First-principles data

Formula & Space group & Theory & Energy of mixing from Ga3AlN4 and Ga3InN4 in the Pmc21 structure [meV/atom] \\
\hline
Ga6AlInN8 & Pm, #6 & PET-OMAD-S+D3(BJ) (machine-learned potential) & 12.56 \\